ZrTiN2 in C2/m, R-3m order / DFT (r2SCAN) / density of states within about 0.4 eV of the Fermi energy: 0.384 states/eV per atom / relative energy vs. C2/m ordering: -1.158 meV/atom
monoclinic AlB3Sb4 in C2/m, no. 12 / LAK / density of states within about 0.4 eV of the Fermi energy: 0.201 states/eV per atom
trigonal Al3N2P in P3m1, no. 156, on the lattice of Ga3N2P / LAK / density of states within about 0.4 eV of the Fermi energy: 0.030 states/eV per atom
monoclinic Hf3VS8 in P2/m, no. 10 / DFT-LDA / density of states within about 0.4 eV of the Fermi energy: 0.321 states/eV per atom / spin polarization near E_F: 61.62 % / highest spin moment of any atom: 0.972 μ_B